Computed values

S substituting for O in monoclinic Ga2O3 (at the 4i position with 3 Ga nearest neighbours at 1.91 Å on average) was studied in HSE06 hybrid DFT, where its d_min(S–O), q = +6 equals 1.54 angstrom, its magnitude of the S displacement from its lattice site for defect charge +6 equals 1.71 angstrom, its d_min(S–O), q = +2 equals 1.67 angstrom, its magnitude of the S displacement from its lattice site for defect charge +2 equals 0.71 angstrom, its d_min(S–Ga), q = 0 equals 2.20 angstrom and its magnitude of the S displacement from its lattice site for defect charge 0 equals 0.45 angstrom. Within HSE06 hybrid DFT, S substituting for O in corundum (Al2O3) is found to have a d_min(S–O), q = +4 of 1.60 angstrom, a magnitude of the S displacement from its lattice site for defect charge +4 of 1.27 angstrom, a d_min(S–O), q = +2 of 1.71 angstrom, a magnitude of the S displacement from its lattice site for defect charge +2 of 0.42 angstrom, a d_min(S–Al), q = 0 of 2.10 angstrom and a magnitude of the S displacement from its lattice site for defect charge 0 of 0.12 angstrom. Within DD-RSH-CAM, S on O's site in tetragonal PbTiO3 in P4mm (on the 1b site with 1 Ti neighbours at a mean 1.76 Å) is found to have a d_min(S–O), q = +6 of 1.50 angstrom, a magnitude of the S displacement from its lattice site for defect charge +6 of 2.08 angstrom, a d_min(S–Ti), q = 0 of 2.28 angstrom and a magnitude of the S displacement from its lattice site for defect charge 0 of 0.05 angstrom. Within r2SCAN meta-GGA, S substituting for O in ordered Hf0.5Zr0.5O2 in P21 (chemically ordered alloy, host site 2a with 2 Zr/1 Hf/1 O coordination, d_avg = 2.21 Å) is found to have a d_min(S–O), q = +4 of 1.59 angstrom and a magnitude of the S displacement from its lattice site for defect charge +4 of 1.21 angstrom. Within r2SCAN meta-GGA, S substituting for O in rhombohedral YOF in R-3m is found to have a d_min(S–O), q = +6 of 1.52 angstrom, a magnitude of the S displacement from its lattice site for defect charge +6 of 1.12 angstrom, a d_min(S–O), q = +4 of 1.60 angstrom, a magnitude of the S displacement from its lattice site for defect charge +4 of 0.64 angstrom, a d_min(S–O), q = +2 of 1.69 angstrom and a magnitude of the S displacement from its lattice site for defect charge +2 of 0.21 angstrom. Within r2SCAN meta-GGA, S on O's site in B-Ta2O5 in C2/c (on the 4e site with 2 Ta neighbours at a mean 1.91 Å) is found to have a d_min(S–O), q = +6 of 1.54 angstrom, a magnitude of the S displacement from its lattice site for defect charge +6 of 2.02 angstrom, a d_min(S–Ta), q = 0 of 2.32 angstrom and a magnitude of the S displacement from its lattice site for defect charge 0 of 0.54 angstrom. S substituting for O in GaInZnO4 in R3m (lattice site of multiplicity 3 and Wyckoff letter a, bonded to 1 Ga and 3 Zn, bond lengths averaging 1.98 Å) was studied in r2SCAN meta-GGA, where its d_min(S–O), q = +6 equals 1.53 angstrom, its magnitude of the S displacement from its lattice site for defect charge +6 equals 1.87 angstrom, its d_min(S–Zn), q = 0 equals 2.23 angstrom and its magnitude of the S displacement from its lattice site for defect charge 0 equals 0.21 angstrom. S substituting for O in t-ZrO2 was studied in DD-RSH-CAM, where its d_min(S–O), q = +6 equals 1.52 angstrom, its magnitude of the S displacement from its lattice site for defect charge +6 equals 1.94 angstrom, its d_min(S–O), q = +2 equals 1.64 angstrom, its magnitude of the S displacement from its lattice site for defect charge +2 equals 0.08 angstrom, its d_min(S–Zr), q = 0 equals 2.41 angstrom and its magnitude of the S displacement from its lattice site for defect charge 0 equals 0.01 angstrom. Within HSE06 hybrid DFT, S substituting for O in monoclinic HfO2 in P21/c (Wyckoff position 4e, coordinated by 3 Hf and 1 O at an average distance of 2.19 Å) is found to have a d_min(S–O), q = +6 of 1.51 angstrom, a magnitude of the S displacement from its lattice site for defect charge +6 of 1.34 angstrom, a d_min(S–O), q = +4 of 1.62 angstrom, a magnitude of the S displacement from its lattice site for defect charge +4 of 1.94 angstrom, a d_min(S–O), q = +2 of 1.71 angstrom and a magnitude of the S displacement from its lattice site for defect charge +2 of 1.36 angstrom. S substituting for O in cubic Sc2O3 was studied in HSE06 hybrid DFT, where its d_min(S–O), q = +6 equals 1.50 angstrom, its magnitude of the S displacement from its lattice site for defect charge +6 equals 1.79 angstrom, its d_min(S–O), q = +4 equals 1.60 angstrom, its magnitude of the S displacement from its lattice site for defect charge +4 equals 1.85 angstrom, its d_min(S–O), q = +2 equals 1.68 angstrom and its magnitude of the S displacement from its lattice site for defect charge +2 equals 0.79 angstrom. Within HSE06 hybrid DFT, S substituting for O in Al5Y3O12 garnet is found to have a d_min(S–O), q = +6 of 1.51 angstrom, a magnitude of the S displacement from its lattice site for defect charge +6 of 1.50 angstrom, a d_min(S–O), q = +4 of 1.59 angstrom, a magnitude of the S displacement from its lattice site for defect charge +4 of 1.22 angstrom, a d_min(S–O), q = +2 of 1.67 angstrom and a magnitude of the S displacement from its lattice site for defect charge +2 of 0.71 angstrom.